{"compound": "pristine Rh(111)", "system": "surface Rh atom (bonded to H and 9 Rh; level with the adsorbate-free surface's top heavy atom; one of 6 alike) beside reacted GeH4 (split into GeH (on Rh) and 3 × H (on Rh)), adsorbate coverage of 1.01 per nm²", "method": "r2SCAN ΔSCF on r2SCAN+rVV10 geometries", "remark": "its lab check passed, but had no case like this; other products may be lower", "binding energy Eb of the rhodium 3d5/2 level with respect to the Fermi energy after calibration to one experimental line [eV]": 306.84, "Rh 3d5/2 CLS relative to the substrate component [eV]": -0.38, "Rh 3d5/2 initial-state shift vs. the substrate line [eV]": -0.43, "Rh 3d5/2 XPS shift due to final-state effects, measured from the substrate's own peak [eV]": 0.05}